DFT results

Pd2Si (P-62m), 0.2 at% Pd above stoichiometry / RPBE + transition-state theory with r2SCAN vibrations (remark: the same calculation in r2SCAN missed its lab check on diffusion in compounds; the vibrations may not be converged with the k-points; the crystal distorts easily, so it may depend on the cell; may be far off, as the crystal is nearly unstable; a lower path may exist) / log10 D_Si (cm²/s) at 100 °C, ∥ c, net transport, not tracer: -9.8 / log10 D_Si (cm²/s) at 300 °C, ∥ c, net transport, not tracer: -8.0 / log10 D_Si (cm²/s) at 400 °C, ∥ c, net transport, not tracer: -7.5